crystal  symmetry  system  functional  remark  result
triclinic LiNiSO4F  P-1, triclinic  neutral O vacancy (V(O)) (site 1 of 4), supercell of 32 atoms  DFT-PBEsol  doubtful  calculated largest energy gap near the Fermi level 2.549 eV
cubic LiCa4B3N6  Im-3m, cubic  Sb on the Ca site (Sb(Ca)), 25% Sb doping  DFT-PBEsol  -  calculated largest energy gap near the Fermi level 1.838 eV; calculated E_LUMO − E_HOMO 0.000 eV